First-principles data

H-saturated Si(100)-2×1 (two H per dimer, one on each Si), reaction Si-H* + Ta(OEt)5 → Si-Ta(OEt)4* + EtOH (ligand exchange on a hydrogen-ended surface), 1.18 nm² supercell by r2SCAN+rVV10 → length of the new tantalum–silicon bond in the reaction product 2.61 Å